{"compound": "bixbyite In2O3", "space_group": "Ia-3", "system": "Ni on In's site, on the In site with 6 O neighbours at a mean 2.18 Å, net spin 1 μB at charge 0 and 2 μB at charge -1", "method": "DD-r²SCAN", "remark": "the host also self-traps holes; such values missed their lab check", "FWHM at 0 K of the luminescence from hole capture by a centre of charge -1 [eV]": 0.39}